First-principles data

With TPSS, we obtain for cesium nitrite (CsNO₂) in P3₁21 a formation enthalpy of -0.87 eV/atom. In experiments on CsNO2 (Pm-3m), the formation enthalpy is -369.45 kJ/mol (298.15 K).
With PBEsol, we obtain for In₅BAs₆ in Pm a Debye temperature derived from elastic moduli of 193.4 K.
Calculations on CaBa₂B₂O₆ in R-3m with WC (remark: without LO-TO splitting) yield a maximum zone-center phonon frequency (no LO-TO splitting) of 1216 1/cm.
With PBEsol, we obtain for W5Te8 in C2/m a cell volume per atom of 23.3 Å^3/atom.